## thermal ALD of Cu on Cu(111) from Cu(hfac)(cod), then HI, then H2, doses: 10 Pa for 2 s then 100 Pa for 10 s then 100 Pa for 10 s, with 5 s purges, cod: 1,5-cyclooctadiene, hfac: hexafluoroacetylacetonate
a mean-field microkinetic model on RPBE//rev-vdW-DF2 (worse than guessing on published processes) results
remark: this model missed its lab check; the precursor already loosens a ligand as it lands; the model has no sink for the precursor's carbon, so any that stays limits growth; etching; that may be false, as this functional puts deposition too far uphill; etching may be this functional's error
net Cu gain per ALD cycle at a substrate temperature of 300 °C: -4.6 atoms/nm²
net Cu gain per ALD cycle at a substrate temperature of 400 °C: -260 atoms/nm²